Computed values

monoclinic hafnium oxide (space group P21/c, monoclinic), point defect N_O, 3-coordinate O site, mean O–Hf bond length 2.08 Å, spin-only moments 0 μB (charge +5) and 1 μB (charge +4) | r²SCAN (remark: it has rearranged away from the named sites; a lower electronic state was found; an unsure charge correction; one charge would lose its carrier to a band; the host also self-traps holes; such energies were too low in their lab check) | vertical photoionization energy (hole release from charge +5) 1.12 eV
monoclinic zirconia, point defect Ca_Zr, net spin moment: 1 μB for charge -1, 0 μB for charge -2 | HSE (remark: one charge is never the lowest (negative U); the host also self-traps holes; such energies were too low in their lab check) | vertical photoionization energy (hole release from charge -1) 2.22 eV
hexagonal gallium nitride, point defect W_i, overall spin moment 1 μB when the defect charge is +3, 2 μB when it is +2, metastable arrangement when it is +2 | r²SCAN (remark: such energies were too low in their lab check) | vertical photoionization energy (electron release from charge +2) 1.47 eV | vertical emission energy if radiative (hole capture at charge +2) 0.90 eV
β-silicon nitride, point defect Ta_Si, net spin moment: 1 μB for charge -2, 0 μB for charge -3 | HSE (remark: such energies were too low in their lab check) | vertical photoionization energy (electron release from charge -3) 2.01 eV | vertical emission energy if radiative (hole capture at charge -3) 3.76 eV
diamond cubic silicon (space group Fd-3m, cubic), Sn_Si–Si_i, net spin moment: 0 μB for charge +2, 1 μB for charge +1 | HSE (remark: one charge is never the lowest (negative U); such energies were too low in their lab check) | vertical photoionization energy (electron release from charge +1) 0.69 eV | vertical emission energy if radiative (hole capture at charge +1) 0.45 eV
sinoite (disilicon dinitride oxide), point defect Sn_Si, net spin moment: 0 μB for charge 0, 1 μB for charge -1 | HISS (remark: one charge is never the lowest (negative U); such values missed their lab check) | vertical photoionization energy (electron release from charge -1) 3.58 eV | vertical emission energy if radiative (hole capture at charge -1) 3.85 eV
sapphire (alumina), point defect Ir_Al, net spin moment: 1 μB for charge -1, 2 μB for charge -2 | r²SCAN (remark: one charge is never the lowest (negative U); the spin is unsure; such energies were too low in their lab check) | vertical photoionization energy (electron release from charge -2) 2.69 eV | vertical emission energy if radiative (hole capture at charge -2) 4.46 eV
α-quartz silica (space group P3221, trigonal), point defect Ge_Si, net spin moment: 0 μB for charge 0, 1 μB for charge -1 | DD-r2SCAN (remark: the same atoms are lower as another defect; such values missed their lab check) | vertical photoionization energy (electron release from charge -1) 4.50 eV | vertical emission energy if radiative (hole capture at charge -1) 6.08 eV
4H-silicon carbide (space group P63mc, hexagonal), point defect Nb_Si, at the k site of Si, total magnetic moment 1 μ_B for q = 0 and 2 μ_B for q = -1 | r²SCAN (remark: such energies were too low in their lab check) | vertical photoionization energy (electron release from charge -1) 0.52 eV | vertical emission energy if radiative (hole capture at charge -1) 2.08 eV
HZO (space group Pc, monoclinic), point defect Mg_Hf, overall spin moment 1 μB when the defect charge is +1, 0 μB when it is 0, metastable arrangement when it is 0 | HISS (remark: the same atoms are lower as another defect; the host also self-traps holes; such values missed their lab check) | vertical photoionization energy (hole release from charge +1) 3.02 eV
cubic indium oxide, point defect Ni_In, 6-coordinate In site, mean In–O bond length 2.18 Å, spin-only moments 1 μB (charge 0) and 2 μB (charge -1) | r²SCAN (remark: such energies were too low in their lab check) | vertical photoionization energy (electron release from charge -1) 1.20 eV
IGZO (space group P2/m, monoclinic), Mg_Zn–V_O, ordered cation arrangement, at the O site with 3 In and 1 Zn nearest neighbours, mean distance 2.12 Å, net magnetization 1 μB in charge state +1 and 0 μB in charge state 0, metastable structure in charge state 0 | DD-r2SCAN (remark: one charge is never the lowest (negative U); the pair isn't bound at some charges; such values missed their lab check) | vertical photoionization energy (electron release from charge 0) 1.90 eV | vertical emission energy if radiative (hole capture at charge 0) 2.18 eV | vertical photoionization energy (hole release from charge +1) 4.07 eV
β-gallium oxide, point defect V_O, O site, CN = 3 (Ga), d_avg = 1.91 Å, M = 0 μB (q = +2), 1 μB (q = +1), metastable at q = +2 | DD-r2SCAN (remark: one charge is never the lowest (negative U); such values missed their lab check) | vertical photoionization energy (electron release from charge +1) 3.64 eV